DFT results

B1WC predicts that orthorhombic SrLaAgSe3 in Cmcm has a computed band gap of 2.4 eV.
rVV10 gives rhombohedral BaPbI in R-3m a formation energy per atom of -1.3 eV per atom.